Calculations on Bi in place of Si at the interface of MoSi2(110) on Si(001) (0.56×10¹⁴ per cm²) with DFT (r2SCAN) (remark: a nearly equal site gives another shift; an idealized interface; this method failed its lab check) yield an electron Schottky barrier height shift, doped minus undoped of -0.05 eV.
With r2SCAN+rVV10, we obtain for Ag(001) in contact with IrO$_{2}$(100) (rutile structure) a work of separation of 1.65 J m-2, a metal–substrate work of adhesion W$_{a}$ (not exceeding 2σ_metal) of 1.65 J m-2, a wetting angle θ of 74 degrees and a vertical distance across the interface of 1.63 Å.
With r2SCAN+rVV10, we obtain for CaSnO$_{3}$(10-14) [R-3] on ScF$_{3}$(110) [Pm-3m] a work of separation of 1.67 J m-2, a minimum distance across the interface d$_{min}$ of 2.04 Å and an interfacial dipole energy of -2.62 eV.
With DFT (r2SCAN), we obtain for the Ga$_{2}$O$_{3}$/1L-WSe$_{2}$ heterojunction (remark: a learned potential made the glass; this method failed its lab check) an insulator density of 4.987 g/cm³ and an optical dielectric constant of the insulator of 3.396.